DFT results

Calculations on PbCu2O3 in C2/c with r²SCAN+U yield a maximum on-site magnetic moment of 0.65 μB, a μ_0M_s of 0.00 T and an energy advantage of parallel spin alignment over the best alternative arrangement of -10.2 meV per magnetic atom.